Calculations on C20H34N4O8 (P-1) with r2SCAN+rVV10 yield an electron density-of-states effective mass of 7.2 m₀, a N_c at room temperature of 4.8e+20 per cm³, a gap to the next-higher conduction band of 0.99 eV, a m_dh* of 20 m₀, a valence-band effective DOS at room temperature of 2.3e+21 per cm³ and an E(VB) − E(VB−1) of 0.00 eV.
With r2SCAN+U, we obtain for CrNbF6 (I4/mmm) an electron density-of-states effective mass of 32 m₀, a N_c at room temperature of 4.5e+21 per cm³, a separation between the lowest conduction band and the next one of the same spin of 0.00 eV, a hole eff. mass of 6.9 m₀, a m_dh* of 7.8 m₀ and a valence-band effective DOS at room temperature of 5.4e+20 per cm³.